Calculated properties

A Cd-for-Ag substitution (Cd_{Ag}) in silver cobalt gallium fluoride (AgCo2GaF8) [Cmmm, #65] (substituted fraction x = 1/4) was studied in vdW-DF2 (remark: not the ground state), where its calculated E_LUMO − E_HOMO equals 0.000 eV. Within revPBE0, a C-for-N substitution (C_{N}) (site 3 of 3) in PbN3Br [Pnma, #62] (substituted fraction x = 1/24) is found to have a calculated E_LUMO − E_HOMO of 2.236 eV, a net μ_spin per cell of 1 μB and a max. atomic spin moment ms of 0.282 μB. A Mg-for-Zn substitution (Mg_{Zn}) (site 3 of 3) in cadmium mercury zinc sulfide (CdHg4Zn3S8) [P3m1, #156] (substituted fraction x = 1/9) was studied in LDA, where its calculated E_LUMO − E_HOMO equals 0.000 eV. Within r²SCAN, neutral antisite Sn on the Ge sublattice (Sn_{Ge}) (site 5 of 9) in Sn3Ge9Si2 [P1, #1] (28-atom simulation cell) is found to have a calculated E_LUMO − E_HOMO of 0.169 eV. Within mBEEF, a S-for-Se substitution (S_{Se}) (site 2 of 4) in mercury zinc selenide (Hg5Zn2Se7) [P1, #1] (substituted fraction x = 1/14) is found to have a calculated E_LUMO − E_HOMO of 0.000 eV. Br substituting for Se (4-fold site) in Te3Se4 [C2/m] (1 in 20) was studied in r2SCAN+D3(BJ), where its calculated E_LUMO − E_HOMO equals 0.000 eV. Within vdW-DF3-opt1, a neutral H interstitial in SnSi2 [P2/m] (24-atom cell) is found to have a calculated E_LUMO − E_HOMO of 0.000 eV. A Mo-for-Al substitution (Mo_{Al}) in ScAlO3 perovskite (substituted fraction x = 1/8) was studied in LDA, where its calculated E_LUMO − E_HOMO equals 0.660 eV. potassium sodium copper fluoride (K2NaCuF6) [Fm-3m, #225] was studied in r2SCAN0, where its calculated E_LUMO − E_HOMO equals 5.567 eV and its max. atomic spin moment ms equals 1.297 μB. Within sX-LDA, a neutral Hf vacancy (V_{Hf}) in hafnium rhodium boride (HfRh3B) [Pm-3m, #221] (35-atom simulation cell) (remark: doubtful: the moment doesn't fit the electron count, so bands are partly filled on this k-mesh) is found to have a calculated E_LUMO − E_HOMO of 0.000 eV, a net μ_spin per cell of 4.249 μB and a max. atomic spin moment ms of 0.362 μB. Within HSE06, a neutral Sn vacancy (site 1 of 2) in SnSi3 [P1] (32-atom cell) is found to have a calculated E_LUMO − E_HOMO of 0.000 eV. Within HSE06, Cu2ZnGeTe4 [I-4, #82] is found to have a calculated E_LUMO − E_HOMO of 0.540 eV. A La-for-Ba substitution (La_{Ba}) in cubic antiperovskite Ba3SnO (x_La = 4.17%) was studied in r²SCAN, where its calculated E_LUMO − E_HOMO equals 0.000 eV. Within SG4, a Pb-for-In substitution (Pb_{In}) (site 7 of 7) in indium aluminum antimonide (In7AlSb8) [P1, #1] (substituted fraction x = 1/14) is found to have a calculated E_LUMO − E_HOMO of 0.000 eV. A Bi-for-Se substitution (Bi_{Se}) (site 1 of 4) in Zn3Se2Te [P3m1, #156] (substituted fraction x = 1/16) was studied in HSE06, where its calculated E_LUMO − E_HOMO equals 0.000 eV. Within HSE06, an Au-for-Ge substitution (Au_{Ge}) in rutile GeO2 [P42/mnm, #136] (substituted fraction x = 1/8) is found to have a calculated E_LUMO − E_HOMO of 0.000 eV. Within HSE06, Sb substituting for S (site 3 of 3) in Ca6S5 [C2/m] (1 in 15) is found to have a calculated E_LUMO − E_HOMO of 0.558 eV, a net μ_spin per cell of 1 μB and a max. atomic spin moment ms of 0.020 μB. A Sn-for-vanadium substitution (Sn_{V}) in palmierite-type Sr3V2O8 (x_Sn = 25%) was studied in sX-LDA (remark: doubtful: the cell's symmetry or starting geometry may have kept it from a lower structure), where its calculated E_LUMO − E_HOMO equals 0.000 eV and its max. atomic spin moment ms equals 0.409 μB. A S-for-O substitution (S_{O}) in 2H delafossite AgAlO2 (x_S = 25%) was studied in GGA-PBEsol, where its calculated E_LUMO − E_HOMO equals 0.000 eV. Within HSE06, a neutral O vacancy (V_{O}) (site 4 of 4) in Mg2CuAs2O8 [P-1, #2] (26-atom simulation cell) is found to have a calculated E_LUMO − E_HOMO of 3.059 eV, a net μ_spin per cell of 2 μB and a max. atomic spin moment ms of 0.760 μB. Within GGA-PBEsol, chalcopyrite CuInTe2 is found to have a calculated E_LUMO − E_HOMO of 0.059 eV. Within GGA-PBEsol, a neutral Al vacancy (site 1 of 3) in GaAl3B2P6 [C2] (36-atom cell) is found to have a calculated E_LUMO − E_HOMO of 0.000 eV. Neutral antisite S on the Se sublattice (S_{Se}) (site 1 of 3) in Cd2Hg2SSe3 [P3m1, #156] (32-atom simulation cell) was studied in r²SCAN, where its calculated E_LUMO − E_HOMO equals 0.098 eV. Within SG4, Sn3GeSi2 [P3m1, #156] is found to have a calculated E_LUMO − E_HOMO of 0.000 eV.